monoclinic ZrO2 in P21/c, Se on O's site, on the O site with 3 Zr neighbours at a mean 2.09 Å, net spin 1 μB at charge +1 and 0 μB at charge 0; HSE (remark: it has rearranged away from the named sites; one charge is never the lowest (negative U); the host also self-traps holes; such barriers missed their lab check, and real ones can be far lower); hole capture barrier from Marcus theory (initial charge state 0) 0.18 eV
diamond cubic silicon, arsenic on a lattice site paired with nitrogen in an interstitial position, overall spin moment 1 μB when the defect charge is +1, 0 μB when it is 0; r²SCAN (remark: one charge is never the lowest (negative U); one charge would lose its carrier to a band; from an extrapolated curve; such barriers missed their lab check, and real ones can be far lower); Marcus barrier for conduction-band electron capture by the +1 charge state 0.26 eV; hole capture barrier from Marcus theory (initial charge state 0) 0.14 eV
monoclinic hafnia, substitutional calcium impurity at the hafnium site paired with fluorine in an interstitial position, N↑ − N↓ equivalent to 1 μB at q = -2 and 0 μB at q = -3, higher-lying local minimum at q = -3; HSE (remark: one charge is never the lowest (negative U); the host also self-traps holes; such barriers missed their lab check, and real ones can be far lower); hole capture barrier from Marcus theory (initial charge state -3) 0.06 eV
β-Ga2O3 in C2/m, Ca on Ga's site next to a vacancy of O, on the O site with 3 Ga neighbours at a mean 1.91 Å and the Ga site with 6 O neighbours at a mean 2.00 Å, net spin 0 μB at charge +1 and 1 μB at charge 0; HISS (remark: one charge is never the lowest (negative U); one vibration describes it poorly; the host also self-traps holes; from an extrapolated curve; such barriers missed their lab check, and real ones can be far lower); hole capture barrier from Marcus theory (initial charge state 0) 0.34 eV
4H-SiC in P63mc, S on C's site next to interstitial C, on the hexagonal site of C, net spin 1 μB at charge +1 and 0 μB at charge 0, in a metastable form at charge 0; HISS (remark: other motions may carry the capture; such barriers missed their lab check, and real ones can be far lower); Marcus barrier for conduction-band electron capture by the +1 charge state 0.41 eV
hexagonal gallium(III) nitride, substitutional beryllium impurity at the gallium site paired with a gallium vacancy, overall spin moment 2 μB when the defect charge is +2, 1 μB when it is +1; HSE (remark: the same atoms are lower as another defect; such barriers missed their lab check, and real ones can be far lower); Marcus barrier for conduction-band electron capture by the +2 charge state 1.36 eV; Eb,p (classical, CC diagram, q = +1 before capture) 0.00 eV; hole capture barrier from Marcus theory (initial charge state +1) 0.01 eV
beta-silicon nitride in P6_3/m, substitutional germanium impurity at the silicon site paired with hydrogen in an interstitial position, overall spin moment 0 μB when the defect charge is +1, 1 μB when it is 0; DD-r2SCAN (remark: it has rearranged away from the named sites; one charge is never the lowest (negative U); one vibration describes it poorly; the carrier changes its orbital on the way; from an extrapolated curve; such barriers missed their lab check, and real ones can be far lower); Marcus barrier for conduction-band electron capture by the +1 charge state 0.03 eV; hole capture barrier from Marcus theory (initial charge state 0) 0.05 eV
wurtzite aluminum nitride, aluminum vacancy paired with a nitrogen vacancy, N↑ − N↓ equivalent to 1 μB at q = +1 and 0 μB at q = 0, higher-lying local minimum at q = 0; DD-r2SCAN (remark: such barriers missed their lab check, and real ones can be far lower); hole capture barrier from Marcus theory (initial charge state 0) 0.62 eV
carbon in Fd-3m, chlorine on a lattice site, overall spin moment 3 μB when the defect charge is 0, 2 μB when it is -1; r²SCAN (remark: the spin is unsure; such barriers missed their lab check, and real ones can be far lower); Marcus barrier for conduction-band electron capture by the 0 charge state 0.17 eV
zincblende gallium(III) arsenide, substitutional silicon impurity at the arsenic site paired with an arsenic vacancy, overall spin moment 1 μB when the defect charge is +1, 0 μB when it is 0; HISS (remark: one charge is never the lowest (negative U); one vibration describes it poorly; from an extrapolated curve; such barriers missed their lab check, and real ones can be far lower); hole capture barrier from Marcus theory (initial charge state 0) 0.04 eV